Computed values

crystal & symmetry & theory & formation energy from the elements [eV atom⁻¹] \\
\hline
HfTi3Ir4GeSb3 & P-42m & r²SCAN & -0.9 \\